- HfZr3Pb2As2 (P-3m1), P-3m1 order with 17% unlike pairs: HSE06 density of states within about 0.4 eV of the Fermi level 0.599 states/eV per atom
- monoclinic MnNi2 (P21/m), uniaxial strain ∥ [100]: -3%: PBEsol density of states within about 0.4 eV of the Fermi level 1.284 states/eV per atom, largest spin moment on one atom 2.613 μB, energy relative to the unstrained cell 8.516 meV/atom, uniaxial stress, positive in tension -8.631 GPa
- tetragonal CaTiIrAl (P4/nmm): optB88-vdW (remark: doubtful) density of states within about 0.4 eV of the Fermi level 0.458 states/eV per atom
- orthorhombic TiRu6Si5 (Cmmm): r2SCAN density of states within about 0.4 eV of the Fermi level 0.166 states/eV per atom
- La2Lu2SiGeO (Cmcm): r2SCAN density of states within about 0.4 eV of the Fermi level 0.686 states/eV per atom, energy relative to the I4mm order 0.622 meV/atom
- Ti3InN2 (P63/mmc), at 16 GPa: PBEsol density of states within about 0.4 eV of the Fermi level 0.471 states/eV per atom
- tetragonal CeAu4ZnGa (I-4m2): OFR2 density of states within about 0.4 eV of the Fermi level 1.035 states/eV per atom, spin polarisation near the Fermi level 55.43 %, largest spin moment on one atom 0.730 μB
- trigonal Ta2Sn2S7Se (P3m1), +3% [11-20]/[1-100] shear strain: r2SCAN+rVV10 density of states within about 0.4 eV of the Fermi level 0.301 states/eV per atom, energy relative to the unstrained cell 3.307 meV/atom, shear stress 1.669 GPa